Calculated properties

rev-vdW-DF2 gives Si3H8_ads + Cl_ads → SiH3SiH2SiH2_ads + HCl_ads on mixed Co/Si-terminated CoSi(100) pre-covered with 8.5 Cl per nm² (supercell area of 1.17 nm²) (remark: not checked against measurements; the surface itself rearranges; it may split as it lands; the layer rearranges into a higher form than its reference, and a lower one may exist) a ΔE_rxn (species adsorbed separately) of 0.24 eV.